| formula | system | method | remark | net Ru growth per cycle (100 °C) [atoms/nm²] |
|---|---|---|---|---|
| thermal ALD of Ru on Ru(0001) from Ru(C6H6)(tmm), then CH3CH2I, then H2 | doses: 10 Pa for 2 s then 100 Pa for 10 s then 100 Pa for 10 s, with 5 s purges, tmm: trimethylenemethane | a mean-field microkinetic model on optB88-vdW//rev-vdW-DF2 (worse than guessing on published processes) | this model missed its lab check; the model has no sink for the precursor's carbon, so any that stays limits growth; no growth of Ru, with solid C favoured; that may be false, as this functional puts deposition too far uphill; not yet steady | 0.038 |